An O atom (bonded to 1 In, 1 Ga and 2 Zn; 3.69 Å from the defect) at an O vacancy holding two H (charge +2; as one H on metal and a hydroxyl; the missing O was bonded to 2 In and 1 Ga; nearest metals Ga at 1.8 Å, In at 2.1 Å, In at 3.0 Å, Ga at 3.7 Å and Ga at 3.7 Å) in InGaZnO<sub>4</sub> (amorphous) was studied in LAK on r2SCAN geometries (remark: such values missed their lab check; a learned potential made the glass), where its quadrupole coupling C_Q of ¹⁷O equals -1.60 MHz. Within HSE06 on r2SCAN geometries, an O atom (bonded to 4 In; 2.87 Å from the defect) at an O vacancy holding one H (charge -1; as H on metal; the missing O was bonded to 3 In; nearest metals In at 2.1 Å, In at 2.2 Å, In at 2.3 Å, In at 2.6 Å and In at 3.6 Å) in amorphous indium gallium zinc oxide with an atomic ratio of In:Ga:Zn = 10:1:1 (remark: such values missed their lab check; a learned potential made the glass; it may ionize in a larger cell; metals trap two of the electrons, and in HSE06 such forms are almost never as stable as charge +1) is found to have a quadrupole coupling C_Q of ¹⁷O of 1.60 MHz. Within r2SCAN, an O atom (bonded to 3 Ga; 3.06 Å from the defect) at an O vacancy (charge 0; the missing O was bonded to 3 Ga; nearest metals Ga at 1.4 Å, Ga at 1.6 Å, Ga at 2.1 Å, Ga at 3.0 Å and Ga at 3.4 Å) in Ga<sub>2</sub>O<sub>3</sub> (amorphous) (remark: such values missed their lab check; a learned potential made the glass) is found to have a quadrupole coupling C_Q of ¹⁷O of 5.94 MHz and a field-gradient asymmetry η of 0.41. An O atom (bonded to 3 In; 3.17 Å from the defect) at an O vacancy (charge 0; the missing O was bonded to 3 In; nearest metals In at 1.5 Å, In at 2.1 Å, In at 2.5 Å, Zn at 2.8 Å and Zn at 3.3 Å) in amorphous indium gallium zinc oxide with an atomic ratio of In:Ga:Zn = 4:2:3 was studied in HSE06 on r2SCAN geometries (remark: such values missed their lab check; a learned potential made the glass; the sign means little, as η is near 1), where its quadrupole coupling C_Q of ¹⁷O equals -3.82 MHz.